crystal  symmetry  functional  result  measured
monoclinic Na₂C₃O₇  P2₁  r2SCAN  ρ_calc 1.92 g/cm3; energy relative to competing phases 37 meV atom⁻¹; E_coh 5.33 eV/atom  -
tetragonal CaF₂  P4/nmm  PBE  computed Eg^dir 6.87 eV  CaF2 (fluorite, Fm-3m): smallest direct gap 11.7 eV (single crystal, Γ15-Γ1 interband transition, above exciton peak, reflection spectra)